DFT results

| Formula | Symmetry | Case | Functional | Mean NN distance [Å] | Minimum distance from Te to its nearest neighbors [Å] | Largest Te–ligand distance in the first coordination shell [Å] |
|---|---|---|---|---|---|---|
| Mg3CTe | No. 221 | +1.6% biaxial strain in (001), no Poisson relaxation | PBEsol | 2.434 | 3.179 | 3.204 |